Calculated properties

According to PBEsol ΔSCF on r²SCAN+rVV10 geometries, a Si atom (bonded to 3 Cl and Si, and to 2 O of the surface) of intact adsorbed Si2Cl6 on clean monoclinic HfO2(001) surface (adsorbate coverage of 0.95 per nm²) (remark: not checked against measurements; the surface is metastable, as it has a lower form; at best metastable, as a reacted form is lower) has a core-level Si 2p3/2 binding-energy shift (relative to Si bonded to 3 Cl and Si in gaseous Si2Cl6) of -1.50 eV.